Calculated properties

Within DFT (PBEsol), orthorhombic Al6P2As3Sb in Pmm2, #25 is found to have a hole conductivity effective mass (directional harmonic mean) of 0.296 m0, a G_VRH of 39.30 GPa, a VRH-averaged elastic modulus E of 99.91 GPa, a Poisson's ratio from the Hill-averaged bulk and shear moduli of 0.271 and a theoretical Vickers hardness (Hv, empirical model) of 5.935 GPa.
Within DFT (PBEsol), MgCd3SeTe3 in Pmm2 (+2% uniaxial strain along [010]) is found to have an average volume per atom of 32.3 A^3/atom.
Within DFT (PBEsol), inverse Heusler Fe2CoGa is found to have a ΔEf of -0.17 eV/atom.
Within DFT (r2SCAN), B2 RhAl in Pm-3m is found to have a density of states within about 0.2 eV of the Fermi energy of 0.250 states/eV per atom and a mean carrier speed at the Fermi energy of 5.479 10⁵ m/s.
monoclinic Ra2Ba3SrSe6 in Cm, #8 was studied in PET-MAD-S 1.6 (machine-learned potential), where its ΔEf equals -2.34 eV/atom.
CsCl-type MnPd ((110) biaxial strain, ε∥ = +2%, ε⊥ = 0) was studied in DFT-LDA (remark: not the ground state), where its net spin moment equals 2.15 Bohr magnetons per atom.
monoclinic CaRu2S5O in Cm, #8 was studied in DFT (PBEsol), where its ΔEf equals -0.78 eV/atom.
triclinic Mg2Ag2Ga2SeS5 in P1, #1 was studied in DFT (PBEsol), where its average volume per atom equals 22.1 A^3/atom.